First-principles data

Task: estimate the DFT-LDA result for a neutral native boron interstitial in AlGaBN3 [Cmc21] (24-atom cell, chemical potentials of the pure elements) (remark: doubtful: it includes the strain energy of another functional's geometry).
Answer: formation enthalpy 4.42 eV

Task: estimate the BEEF-vdW result for a neutral manganese antisite on the iron site (site 4 of 4) in Co2Fe9Mn [P4/mmm] (24-atom cell, chemical potentials of the pure elements) (remark: doubtful: it includes the strain energy of another functional's geometry).
Answer: formation enthalpy 0.49 eV

Q: What does GGA-PBEsol give for the neutral aluminum vacancy (site 3 of 6) in Al3As2Sb [P1] (24-atom cell, chemical potentials of the pure elements) (remark: doubtful)?
A: The formation enthalpy is 3.02 eV.

Task: estimate the r²SCAN result for a neutral Zn vacancy (next to 1 Ca, 4 Ir and 5 Zn) in CaIr4Zn8 [I4/mmm] (26-atom cell, from the pure elements).
Answer: formation enthalpy 1.16 eV

Task: estimate the PET-OMAD-S (machine-learned potential) result for the neutral tin vacancy (site 1 of 4) in Sn9La2Mg [P4/mmm] (24-atom cell, chemical potentials of the pure elements).
Answer: formation enthalpy 0.45 eV

Task: estimate the revTPSS result for a neutral interstitial hydrogen atom in PtHfGe [P31m] (27-atom cell, chemical potentials of the pure elements) (remark: doubtful: it includes the strain energy of another functional's geometry).
Answer: formation enthalpy 0.46 eV

Q: What does GGA-PBEsol give for the neutral oxygen vacancy (next to 2 Ta) in PbTa2K3O9 [P-3m1] (30-atom cell, chemical potentials of the pure elements)?
A: The formation enthalpy is 0.46 eV.

Q: What does BEEF-vdW give for a neutral Ge vacancy (site 8 of 11) in SnGe15 [Amm2] (32-atom cell, Sn-rich) (remark: doubtful: it includes the strain energy of another functional's geometry)?
A: The formation enthalpy is 1.76 eV.

Q: What does r²SCAN give for a neutral germanium antisite on the silicon site in SnGeSi4N8 [I-4] (28-atom cell, chemical potentials of the pure elements)?
A: The formation enthalpy is 2.57 eV.

Task: estimate the r²SCAN result for a neutral calcium antisite on the silver site in Zn4AgCa [F-43m] (24-atom cell, chemical potentials of the pure elements) (remark: doubtful).
Answer: formation enthalpy -0.45 eV

Task: estimate the PET-MAD-S 1.6 (machine-learned potential) result for the neutral tantalum vacancy in ordered Ta0.8Nb0.2 [I4/m] (Nb-rich environment, 25 atoms per supercell).
Answer: formation enthalpy 2.81 eV

Q: What does SOGGA give for a neutral barium antisite on the strontium site in ordered Ba0.5Sr0.5Zn [R3m] (28-atom cell, chemical potentials of the pure elements) (remark: doubtful: it includes the strain energy of another functional's geometry)?
A: The formation enthalpy is -0.07 eV.

Task: estimate the optB88-vdW result for a neutral indium antisite on the gold site in In4AuIrSr2 [Amm2] (32-atom cell, chemical potentials of the pure elements) (remark: doubtful: it includes the strain energy of another functional's geometry).
Answer: formation enthalpy 0.92 eV

Task: estimate the r²SCAN result for a neutral tungsten antisite on the platinum site (site 2 of 5) in PdPt14W [P4/mmm] (32-atom cell, chemical potentials of the pure elements).
Answer: formation enthalpy -0.14 eV

Q: What does GGA-PBEsol give for a neutral K vacancy (site 1 of 2) in K2TiWN4 [I-4] (40-atom cell, from the pure elements)?
A: The formation enthalpy is 2.74 eV.

Task: estimate the HSE result for a neutral Ta vacancy (next to 5 Pd and 9 Ta) in Ta3Pd2 [I4/mmm] (25-atom cell, Pd-rich) (remark: doubtful: it includes the strain energy of another functional's geometry).
Answer: formation enthalpy 2.71 eV

Task: estimate the HSE result for the neutral hafnium vacancy (site 1 of 3) in Hf6C5 [R-3m] (C-rich environment, 33 atoms per supercell) (remark: doubtful: it includes the strain energy of another functional's geometry).
Answer: formation enthalpy 1.44 eV

Q: What does PET-OMAD-S (machine-learned potential) give for a neutral S-on-Pb antisite (site 2 of 3) in Pb3Cd3S5Se [P1] (24-atom cell, from the pure elements)?
A: The formation enthalpy is 1.85 eV.

Task: estimate the PET-OMat-S (machine-learned potential) result for a neutral aluminum antisite on the germanium site in AlPd7Ge2 [I4/mmm] (30-atom cell, chemical potentials of the pure elements).
Answer: formation enthalpy -0.51 eV

Q: What does r²SCAN give for the neutral tellurium vacancy (site 5 of 6) in Cd8SSeTe6 [Cm] (32-atom cell, chemical potentials of the pure elements)?
A: The formation enthalpy is 2.84 eV.

Q: What does MS0 give for a neutral Cu vacancy in CuBi3O6 [P2/m] (40-atom cell, from the pure elements) (remark: doubtful: it includes the strain energy of another functional's geometry)?
A: The formation enthalpy is 3.14 eV.

Q: What does GGA-PBEsol give for a neutral Kr interstitial in RbLiPbCl6 [P312] (27-atom cell, from the pure elements)?
A: The formation enthalpy is 0.51 eV.

Task: estimate the PET-OMAD-S (machine-learned potential) result for a neutral tellurium antisite on the cadmium site in Zn3CdS2Te2 [Pm] (32-atom cell, chemical potentials of the pure elements).
Answer: formation enthalpy 2.33 eV

Task: estimate the OFR2 result for a neutral nickel antisite on the aluminum site (13-fold site) in Al4Ni [I4/mmm] (Al-rich environment, 45 atoms per supercell) (remark: doubtful: it includes the strain energy of another functional's geometry).
Answer: formation enthalpy 0.96 eV

Task: estimate the optB88-vdW result for a neutral V vacancy in scheelite-type ScVO4 [I41/a] (24-atom cell, from the pure elements) (remark: doubtful: it includes the strain energy of another functional's geometry).
Answer: formation enthalpy 15.31 eV

Task: estimate the GGA-PBEsol result for the neutral titanium vacancy (site 3 of 3) in Ru6Ti5Sb [Immm] (24-atom cell, chemical potentials of the pure elements).
Answer: formation enthalpy 3.92 eV

Task: estimate the r2SCAN+D3(BJ)-ATM result for a neutral Ga vacancy (4-fold site) in YZn2Ga2 [P4/nmm] (30-atom cell, from the pure elements).
Answer: formation enthalpy 1.28 eV

Task: estimate the r2SCAN+D3(BJ)-ATM+SOC result for the neutral ruthenium vacancy (8-fold site) in AlRu3Nb2 [P4/mmm] (24-atom cell, chemical potentials of the pure elements) (remark: doubtful: it includes the strain energy of another functional's geometry).
Answer: formation enthalpy 1.39 eV

Task: estimate the SevenNet-l3i5 (machine-learned potential) result for the neutral aluminum vacancy (site 1 of 3) in SnAl4Ag3Ba2 [P-4m2] (30-atom cell, chemical potentials of the pure elements).
Answer: formation enthalpy 0.90 eV

Q: What does OFR2 give for a neutral interstitial fluorine atom in Al2In3N3As2 [Cm] (30-atom cell, chemical potentials of the pure elements) (remark: doubtful: it includes the strain energy of another functional's geometry)?
A: The formation enthalpy is -2.62 eV.

Task: estimate the r2SCAN+D3(BJ)-ATM result for the neutral gold vacancy in Bi2AuCa [P4/nmm] (32-atom cell, chemical potentials of the pure elements).
Answer: formation enthalpy 0.35 eV

Task: estimate the rVV10 result for a neutral Al vacancy in Sr3AlO4H [I4/mcm] (36-atom cell, from the pure elements) (remark: doubtful: it includes the strain energy of another functional's geometry).
Answer: formation enthalpy 11.30 eV